Computed values

At the r2SCAN+DMFT at 600 K with a fixed double counting level, NbMn2 in P63/mmc shows a daylight transmittance of a metal's 10 nm film by DMFT of 12 %, a paramagnet's gap in DMFT's optics of 0.0 eV, a weight of the conductivity under 0.5 eV by DMFT, as a share of the bands' of 93 %, an absorption coefficient at 5000 nm by DMFT of 30.3 per μm, a reflectance at 5000 nm by DMFT of 85 % and a solar absorptance of a flat surface by DMFT of 33.2 %.
According to r2SCAN+DMFT at 600 K with a fixed double counting, TbCo4Ga in P6/mmm (remark: 4f levels left out) has a daylight transmittance of a metal's 10 nm film by DMFT of 23 %, a paramagnet's gap in DMFT's optics of 0.0 eV, a weight of the conductivity under 0.5 eV by DMFT, as a share of the bands' of 91 %, an absorption coefficient at 5000 nm by DMFT of 29.7 per μm, a reflectance at 5000 nm by DMFT of 84 % and a solar absorptance of a flat surface by DMFT of 35.3 %.
According to r2SCAN+DMFT at 600 K with a fixed double counting, Mn2Fe3Ga3 in Pmmm has a daylight transmittance of a metal's 10 nm film by DMFT of 24 %, a paramagnet's gap in DMFT's optics of 0.0 eV, a weight of the conductivity under 0.5 eV by DMFT, as a share of the bands' of 52 %, an absorption coefficient at 5000 nm by DMFT of 24.9 per μm, a reflectance at 5000 nm by DMFT of 82 % and a solar absorptance of a flat surface by DMFT of 41.8 %.
According to r2SCAN+DMFT at 600 K with a fixed double counting, ScFe2B2 in Cmmm has a daylight transmittance of a metal's 10 nm film by DMFT of 26 %, a paramagnet's gap in DMFT's optics of 0.0 eV, a weight of the conductivity under 0.5 eV by DMFT, as a share of the bands' of 93 %, an absorption coefficient at 5000 nm by DMFT of 21.3 per μm, a reflectance at 5000 nm by DMFT of 80 % and a solar absorptance of a flat surface by DMFT of 48.3 %.
At the r2SCAN+DMFT at 600 K with a fixed double counting level, Mn3Sn2 in Pnma shows a daylight transmittance of a metal's 10 nm film by DMFT of 22 %, a paramagnet's gap in DMFT's optics of 0.0 eV, a weight of the conductivity under 0.5 eV by DMFT, as a share of the bands' of 72 %, an absorption coefficient at 5000 nm by DMFT of 19.7 per μm, a reflectance at 5000 nm by DMFT of 78 % and a solar absorptance of a flat surface by DMFT of 44.6 %.
According to r2SCAN+DMFT at 600 K with a fixed double counting, Mn2FeB2 in P4/mbm has a daylight transmittance of a metal's 10 nm film by DMFT of 24 %, a paramagnet's gap in DMFT's optics of 0.0 eV, a weight of the conductivity under 0.5 eV by DMFT, as a share of the bands' of 86 %, an absorption coefficient at 5000 nm by DMFT of 32.8 per μm, a reflectance at 5000 nm by DMFT of 86 % and a solar absorptance of a flat surface by DMFT of 38.6 %.
At the r2SCAN+DMFT at 600 K with a fixed double counting level, MgMnFe in Amm2 shows a daylight transmittance of a metal's 10 nm film by DMFT of 23 %, a paramagnet's gap in DMFT's optics of 0.0 eV, a weight of the conductivity under 0.5 eV by DMFT, as a share of the bands' of 66 %, an absorption coefficient at 5000 nm by DMFT of 27.1 per μm, a reflectance at 5000 nm by DMFT of 83 % and a solar absorptance of a flat surface by DMFT of 36.2 %.
At the r2SCAN+DMFT at 600 K with a fixed double counting level, Zr6Co16Zn7 in Fm-3m shows a daylight transmittance of a metal's 10 nm film by DMFT of 20 %, a paramagnet's gap in DMFT's optics of 0.0 eV, a weight of the conductivity under 0.5 eV by DMFT, as a share of the bands' of 100 %, an absorption coefficient at 5000 nm by DMFT of 21.4 per μm, a reflectance at 5000 nm by DMFT of 79 % and a solar absorptance of a flat surface by DMFT of 35.4 %.
At the r2SCAN+DMFT at 600 K with a fixed double counting level, Fe3Co4Ga in P4/mmm shows a daylight transmittance of a metal's 10 nm film by DMFT of 22 %, a paramagnet's gap in DMFT's optics of 0.0 eV, a weight of the conductivity under 0.5 eV by DMFT, as a share of the bands' of 51 %, an absorption coefficient at 5000 nm by DMFT of 25.6 per μm, a reflectance at 5000 nm by DMFT of 82 % and a solar absorptance of a flat surface by DMFT of 33.6 %.
At the r2SCAN+DMFT at 600 K with a fixed double counting level, ZrCoGe in Pnma shows a daylight transmittance of a metal's 10 nm film by DMFT of 28 %, a paramagnet's gap in DMFT's optics of 0.0 eV, a weight of the conductivity under 0.5 eV by DMFT, as a share of the bands' of 96 %, an absorption coefficient at 5000 nm by DMFT of 19.3 per μm, a reflectance at 5000 nm by DMFT of 78 % and a solar absorptance of a flat surface by DMFT of 48.8 %.